Crystal, System, Method, Remark, Enthalpy at 298 K relative to the separated reactants [kJ/mol]
association complex formed by RuHCl(CO)₃ and AlH₃ in the gas phase before they exchange ligands to yield RuH₂(CO)₃ and AlH₂Cl, singlet state, r2SCAN-D4//ωB97X-D3(BJ), not checked against measurements, -139.1